L12 lanthanum tristannide (space group Pm-3m) was studied in revPBE (remark: doubtful), where its DOS within ~0.2 eV of E$_{F}$ equals 0.580 states/eV per atom and its mean Fermi velocity ⟨v$_{F}$⟩ equals 6.320 10⁵ m/s.
Within PBEsol, the (110) surface of CoAgAl2 (space group P4/mmm) (8.1 Å film) is found to have an E$_{vac}$ − E$_{F}$ of 4.8 eV.
Measurements on SnO2 (P42/mnm) find an ionisation energy of 7.9 eV. The (100) surface of rutile SnO2 (space group P42/mnm) (7.2 Å film) was studied in RPBE, where its ionization potential (IP) equals 7.7 eV.
Within LDA, Ni3Sn2Sb2 (space group C2/m) is found to have a mean atomic volume of 17 A^3/atom.
Within LDA, Ga substituting for Ge in PtPdGeSi (space group Pmn21) (25% Ga) is found to have a DOS within ~0.4 eV of E$_{F}$ of 0.258 states/eV per atom.
Within Stillinger-Weber (force field), Cd$_{2}$Hg$_{3}$Se$_{2}$Te$_{3}$ (space group Cm) is found to have a Hill-averaged shear modulus G$_{H}$ of 18.62 GPa, a VRH Young's modulus of 49.21 GPa, a ν$_{VRH}$ of 0.321, a polycrystalline longitudinal elastic wave velocity v$_{l}$ of 3.123 km/s, a speed of sound (shear waves, polycrystal) of 1.603 km/s and a θ$_{D}$ from elastic constants of 169.6 K.
Within PBEsol, cubic lithium antimonide (110) (9.2-Å-thick slab) is found to have a specific surface energy of 0.6 J/m2.
A neutral W-site vacancy in a sheet of MoWS$_{4}$ (supercell of 36 atoms) was studied in PBE, where its ionization potential (IP) equals 5.6 eV.
Within PBEsol, Sn replacing In (site 1 of 3) in In$_{5}$As$_{4}$Sb (space group I-4m2) (10% Sn doping) is found to have a cell parameter a of 4.387 Å, a unit-cell edge length c of 30.85 Å, a ⟨d$_{NN}$⟩ (dopant site, 4-fold coordination) of 2.673 Å and a volume change per atom of 1.454 %.
Within PBE, a neutral Ta-site vacancy in TaW$_{2}$Mo$_{2}$N$_{5}$ (space group P-6m2) (40-atom supercell, referenced to the pure elements) is found to have an E$_{form}$ of 1.2 eV.
Within rSCAN, RhSn (001) (space group P2$_{1}$3) (7.6-Å-thick slab) is found to have a DOS within ~0.2 eV of E$_{F}$ of 0.568 states/eV per atom.
Within PET-OMat-S (machine-learned potential), Na2Li2Se3S (space group P3m1) (remark: doubtful: the cell and its end members may not have kept one structure) is found to have an E$_{mix}$ (ref. NaLiS$_{2}$ and NaLiSe$_{2}$, both P3m1) of 17.47 meV atom⁻¹.